Calculated properties

Mn2ZrGe2, (100) film, about 8 Å thick (on the ordered crystal's own axes), with Ni for the outermost Mn; HSE06; DOS within ~0.2 eV of EF 0.354 states/eV per atom; spin polarisation of the electronic states near the Fermi level -20.31 %; highest spin moment of any atom 3.668 Bohr magnetons
indium monobismuthide [Pmmn, orthorhombic]; r2SCAN-L; DOS within ~0.2 eV of EF 0.460 states/eV per atom; Fermi velocity averaged over the Fermi surface 10.26 10⁵ m/s